First-principles data

Formula, Symmetry, Case, Method, Result
cubic perovskite caesium magnesium fluoride, -, -, GW (G₀W₀@PBE), calculated smallest direct gap 10.48 eV
Hf2PbBaO6, P4/mmm, +1.5% biaxial strain parallel to (110), PBEsol, strain normal to the (110) plane -1.080 %